Simulation summary

Formula; Space group; Case; Method; Result
Sr3As4; Fdd2; -; r2SCAN+rVV10; net magnetic moment μ 0.0 Bohr magnetons per atom
Sr3Ta4O12F2; R-3m; -; HSE; theoretical E_g 5.0 eV
CuIn2AsTe2(001) surface; I-4m2; -; HSE06, as a correction to r2SCAN+rVV10; "E_vac − E_VBM (HSE06) 5.03 eV; hybrid-functional (HSE06) electron affinity at the most stable facet 4.24 eV"
MgIn2N2; P63/mmc; -; r2SCAN+rVV10; K_0 119 GPa
Sc4Hf3O12; P-1; -; r²SCAN; net magnetic moment μ 0.0 Bohr magnetons per atom
Ni2As; Cmc21; -; RPBE; hydrogen adsorption energy calculated with the RPBE functional -0.46 eV
Mg4Rh3Zn; I4/mmm; -; r²SCAN; atomic volume 15 Å^3/atom
two-layer pseudowollastonite (CaSiO3); C2/c; -; HSE; theoretical E_g 6.5 eV
PtCuIn4(100) surface; P4/mmm; -; r²SCAN; surface formation energy 0.9 J m⁻²
alpha-AgVO3; -; -; r²SCAN; K_0 41 GPa
Ga2AlN3; Imm2; neutral vacant N site (VN); r²SCAN; total magnetic moment change ΔM upon vacancy formation 1 μB
Ga2GeTe; I-42d; -; the study of doping limits (r2SCAN+rVV10, against HSE06's band edges); "upper limit of the Fermi level under n-type doping, measured down from the CBM 0.40 eV; p-type doping limit relative to the valence band maximum -0.17 eV; lower of the two doping limits, each measured into the gap from its band edge -0.17 eV"
Hf2ZrAs(110) surface; P42/n; -; r²SCAN; NH3 adsorption energy ΔE_ads in the molecular state from r2SCAN -1.07 eV
La2OSeF2; R-3m; -; HSE; "theoretical smallest direct band-gap energy E_g,dir 4.01 eV; theoretical band gap in the presence of spin-orbit coupling 3.62 eV"
ScPt6Sb(113) surface; P4/mmm; -; r2SCAN+rVV10; WF 4.9 eV
BaPt; P63/mmc; -; r2SCAN+rVV10; formation energy from the elements -0.9 eV/atom